Computed values

When TaCd3 [Pm-3m] is calculated with DFT-PBEsol, the elastic constant C44 is 72.72 GPa, the Poisson's ratio (Hill average) is 0.298, the longitudinal speed of sound in a polycrystal is 4.132 km/s, the transverse speed of sound in a polycrystal is 2.217 km/s and the elastic Debye temperature is 277.4 K.

We ran DFT-r2SCAN on Ba$_2$BiTaO$_6$ [Pmm2, #25] and found that its energy of formation is -2.64 eV per atom.